Simulation summary

ωB97X-D3(BJ) predicts that gaseous SiFClBr⁻ (singlet, anion of: bromochlorofluorosilyl radical) has a zero-point energy of 0.127 eV.